First-principles data

| formula | symmetry | system | theory | remark | result |
|---|---|---|---|---|---|
| the reaction AlH3Br* + ScBr2* → AlH2Br* + ScHBr2* on Al/Sc-terminated Al3Sc(111) | - | - | rev-vdW-DF2 | further bonds break past the saddle | Al-H distance in the transition state (breaking bond) 2.73 Å; H-Sc distance in the transition state (forming bond) 2.08 Å; magnitude of the transition state's imaginary frequency (rigid slab) 348 cm-1; net Bader charge on the adsorbate in the transition state -1.36 e; zero-point correction to the forward barrier -0.11 eV |
| Ru (elemental ruthenium) | #194 | free-standing (0001) nanofilm (thickness 1.07 nm), 5 atomic layers, with 7.9 Cl atoms/nm² adsorbed in an ordered layer on the top face, 300 K, current along [1-100] | DFT-r2SCAN | not checked against measurements; the adsorbed atoms are so close that they probably repel and overlap | ballistic conductance per width (Fermi level shifted by -0.2 eV) 18.3 G₀/nm; ballistic conductance per width (Fermi level shifted by -0.1 eV) 19.3 G₀/nm; ballistic conductance per width (Fermi level shifted by +0.1 eV) 20.3 G₀/nm; ballistic conductance per width (Fermi level shifted by +0.2 eV) 20.8 G₀/nm |
| H<sub>3</sub>PO<sub>4</sub>-induced Si-Br cleavage in Si(SiH<sub>3</sub>)<sub>3</sub>-Br (halogen-etched Si cluster model, aqueous) | - | 3 further explicit waters, etchant at 1 mol/L, associative path | r2SCAN-D4/SMD//B3LYP-D4 | this method missed its lab check; the change with temperature is unreliable; rough, as its top isn't a saddle | log10 of the Eyring rate per bond in s⁻¹ (80 °C, 1 mol/L of etchant) 3.8; log10 of the Eyring rate per bond in s⁻¹ (160 °C, 1 mol/L of etchant) 3.7 |
| H out-diffusion at the Pd(111) surface | - | 1.7 H atoms/nm², from its most stable site up to 2.15 Å deep to that on the surface, no tunneling | rev-vdW-DF2 + harmonic transition-state theory | almost no barrier, so only a formal rate | log10 of the rate constant in s⁻¹ (200 °C) 12.7; log10 of the rate constant in s⁻¹ (300 °C) 12.7; log10 of the rate constant in s⁻¹ (400 °C) 12.8 |
| atomic Cl adsorbed on α-cristobalite SiO2(101) with 4.9 Si-CH3 per nm² | - | coverage 0.61 per nm², reacted: on 1 Si, CH3 came loose from the slab, and in the surface 1 Si-C bond opened | HSE06-D3//r2SCAN+rVV10 | not checked against measurements; other products may be lower | reactive adsorption energy from the gas (negative if exothermic) -1.08 eV |
| (2×1) reconstruction of clean Si(001) | - | band of the wag of SiH2 bonded to Si (mixed with the wag of H bonded to two Si; one mode per cell) at the reacting site after the step Si2H6(g) → Si2H5* + H* (at the two atoms of one dimer (bare Si and bare Si)), 2.4 nm² cell | r2SCAN+rVV10 | the product may have lower forms | harmonic wavenumber 807 cm-1; harmonic wavenumber with D in place of H 594 cm-1 |
| amorphous phase of In-Ga-Zn-O with 2:2:1 cation stoichiometry | - | O atom (bonded to 1 In, 1 Ga and 1 Zn at 1.81 to 2.11 Å), defect-free, quenched sample 1 | HSE06 on r2SCAN geometries | such values missed their lab check; a learned potential made the glass | quadrupole coupling C_Q of ¹⁷O 6.36 MHz |
| bare C54 TiSi<sub>2</sub>(001) surface | - | reaction MoCp2H2 → MoH(C5H5)2* + H* (MoCp2H2 = bis(cyclopentadienyl)dihydridomolybdenum), 1.57 nm² cell, gas at 10 Pa | transition-state theory on r2SCAN+rVV10 | this method missed its lab check on sticking probabilities; a higher saddle may lie on the way; the adsorbed molecule has a nearly broken bond; the slab has a lower form | Arrhenius activation energy of the reaction from the adsorbed state (250 °C) 0.32 eV; log10 of the prefactor of the reaction from the adsorbed state in s⁻¹ (250 °C) 13.6; log10 of the rate constant of the reaction from the adsorbed state in s⁻¹ (250 °C) 10.5 |
| AlN(10-10) surface carrying 6.5 adsorbed chlorine atoms per nm², with no adsorbates beforehand | - | 0.93 nm² cell | RPBE//r2SCAN+rVV10 | a rebuilt layer, which a real surface needn't reach | shift of the vacuum level from the unmodified surface (against the potential deep in the slab) 1.64 eV |
| CaF2-type nickel disilicide | - | r2SCAN structure | HSE06 + Boltzmann transport with a constant mean free path | the same calculation in r2SCAN missed its lab check; the mean Hall coefficient's sign depends on the scattering that is assumed | ordinary weak-field Hall coefficient at 295 K (negative if electron-like) -0.863 ×10⁻¹⁰ m³/C |
| the Ir vacancy on Si-terminated MnP-type IrSi(011) | - | ideal cut, lowest-energy termination | RPBE + transition-state theory with r2SCAN vibrations | the same calculation in r2SCAN missed its lab check on pure metals' adatoms; the perfect crystal would probably distort at 0 K; a lower path may exist; the crystal distorts easily, so it may depend on the cell; may not be converged with the cell's size | log10 of the surface mass-transport diffusivity δD in cm³/s at 100 °C (across [100], stoichiometric crystal) -61.2; log10 of the surface mass-transport diffusivity δD in cm³/s at 300 °C (across [100], stoichiometric crystal) -42.7; log10 of the surface mass-transport diffusivity δD in cm³/s at 400 °C (across [100], stoichiometric crystal) -37.6 |
| Si-doped, O-deficient polar orthorhombic Pca2_1 Hf<sub>0.5</sub>Zr<sub>0.5</sub>O<sub>2</sub> with Si on 6.25% of cation sites and uncompensated vacancies on 1.56% of O sites | - | stress-free, one quasi-random Hf15Zr15Si2O63 cell | DFT-r2SCAN | not checked against measurements; the polar phase is strongly distorted | mean static permittivity (at fixed strain) 26.8; mean optical permittivity 4.84; static permittivity along the long axis a (at fixed strain) 19.4; static permittivity along b (at fixed strain) 28.7; static permittivity along the polar axis c (at fixed strain) 32.1 |
| atomically adsorbed chlorine on the silicon-terminated (210) face of TiSi (indexed with b < c < a) | - | - | rev-vdW-DF2 | this method missed its lab check on binding energies | harmonic free energy of adsorption at 10 Pa (200 °C) -2.77 eV; harmonic free energy of adsorption at 10 Pa (300 °C) -2.57 eV; harmonic free energy of adsorption at 10 Pa (400 °C) -2.37 eV |
| gas-phase reaction Al(NMe2)3 → AlH(NMe2)2 + MeN=CH2 | - | - | CCSD(T)//PBE0-D3(BJ) | not checked against measurements | activation enthalpy at 298 K (one step) 184.5 kJ/mol |
| α-Al2O3 | R-3c | Ga on Al's site, charge -1, spin 1/2, about C3 symmetry, nucleus: Al with 6 O at 1.85 to 1.99 Å, 3.37 Å from the atom with the most spin, mean of 3 alike | DFT-HSE06 | this charge is never the stable one; the isotropic part lacks core polarization | principal ²⁷Al hyperfine value (smallest in size) 5.20 MHz; principal ²⁷Al hyperfine value (middle in size) 5.71 MHz; principal ²⁷Al hyperfine value (largest in size) 7.08 MHz |
| CoSi<sub>2</sub> (cobalt disilicide) | #225 | free-standing (111) nanofilm (thickness 1.23 nm), 12 atomic layers, both faces Si-terminated and cut 0.77 Å above the next Co layer, with 8.2 N atoms/nm² adsorbed in an ordered layer on the top face, 300 K, current along [1-21] | PBEsol on rescaled r2SCAN geometries | not checked against measurements | ballistic conductance per width (Fermi level shifted by -0.2 eV) 10.9 G₀/nm; ballistic conductance per width (Fermi level shifted by -0.1 eV) 11.3 G₀/nm; ballistic conductance per width (Fermi level shifted by +0.1 eV) 10.3 G₀/nm; ballistic conductance per width (Fermi level shifted by +0.2 eV) 9.12 G₀/nm |
| BHI2(ads) → BI2(ads) + H(ads) on the Cu(111) surface | - | - | RPBE//rev-vdW-DF2 | not checked against measurements | reaction energy (each species adsorbed separately) -0.41 eV |
| clean W(110) surface | - | MoF6 adsorbed on a full inhibitor layer of pyridine (bound by pyridine → C5H4N* + ½ H2; 4.7 per nm²), 1.48 nm² cell | transition-state theory on rev-vdW-DF2//r2SCAN+rVV10 | not checked against measurements; each molecule is taken to wait as the bound ion; the adsorbed precursor is ionized, so this holds only at about one per cell; with estimated vibrations | Arrhenius activation energy of molecular desorption (400 °C) 1.62 eV; log10 of the rate constant of molecular desorption in s⁻¹ (250 °C) -0.3; log10 of the rate constant of molecular desorption in s⁻¹ (400 °C) 3.2; log10 of the rate constant of molecular desorption in s⁻¹ (550 °C) 5.4 |
| Pca2₁ ZrO<sub>2</sub> with 25% Ce on the cation sites | - | stress-free, one quasi-random Zr24Ce8O64 cell | DFT-HSE06 | not checked against measurements; the polar phase is strongly distorted | lattice constant a 5.331 Å; lattice constant b 5.161 Å; lattice constant c 5.184 Å |
| gas-phase ligand exchange between ScCl<sub>3</sub> and SiH<sub>2</sub>I<sub>2</sub> to form ScCl<sub>2</sub>I and SiH<sub>2</sub>ClI | - | - | ωB97X-D3(BJ) | - | activation entropy at 298 K and 1 bar (from separated reactants, singlet path) -171.4 J/(mol K); zero-point contribution to the activation enthalpy (from separated reactants, singlet path) 3.2 kJ/mol |
| amorphous In-Ga-Zn oxide (In:Ga:Zn = 1:4:1) | - | H atom (neighbours Zn at 1.72 Å (which has 3 O), In at 1.90 Å (4 O); nearest O at 2.67 and 2.91 Å) at an O vacancy holding one H (charge +1; as H on metal; the missing O was bonded to 1 In and 2 Ga; nearest metals Zn at 2.0 Å, In at 2.3 Å, Ga at 2.7 Å, Ga at 3.1 Å and Ga at 3.4 Å) | DFT-r2SCAN | such values missed their lab check, which had only other elements; a learned potential made the glass; includes a lasting rearrangement of the glass | quadrupole coupling C_Q of ²H 0.051 MHz; field-gradient asymmetry η 0.46 |
| adsorbed SiH<sub>2</sub>Cl<sub>2</sub> on the Si<sub>0.5</sub>Ge<sub>0.5</sub>(100)-2×1 surface with singly Cl-terminated dimers (one Cl per dimer atom) | - | coverage 0.82 per nm², intact | HSE06-D3//r2SCAN+rVV10 | not checked against measurements; one random arrangement of the alloy | adsorption energy (negative if bound) -0.32 eV |
| gaseous Al(NEtMe2) | - | name: (ethyldimethylamine)aluminium | binary-encounter-Bethe (BEB) theory on Hartree-Fock orbitals with an ωB97M-V threshold | not checked against measurements | peak total electron-impact ionization cross section 18.2 Å²; electron energy at the peak of the ionization cross section 60 eV |
| aqueous cleavage of the Si-Si bond of SiH2(OH)-SiH2BH3⁻ (a cluster model of boron-doped silicon) by HF2⁻ | - | 3 further explicit waters, etchant at 1 mol/L, associative path | PBE0-D3(BJ)/SMD//B3LYP-D4 | this method missed its lab check; the change with temperature is unreliable; continuum solvation is poor at so high a charge | log10 of the Eyring rate per bond in s⁻¹ (80 °C, 1 mol/L of etchant) -7.9 |